DFT results

La₂Pd₄InAl₃ (space group P4̄m2) was studied in DFT (r2SCAN), where its unscreened free-carrier plasma energy ħω_p equals 4.29 eV, its lowest unscreened intraband plasma energy over electric-field directions equals 2.77 eV, its first (lowest) plasmon energy equals 11.99 eV, its plasmonic FOM (−Re ε/Im ε) at 633 nm equals 0.86, its αs (opaque sample) equals 34 % and its luminous transmittance T_lum for a 10 nm thin film equals 39 %.